DFT results

Crystal  System  Functional  N(E) within ~0.2 eV of EF [states/eV per atom]
bcc Cr(311) surface  thickness t = 6.4 Å  PBEsol  1.133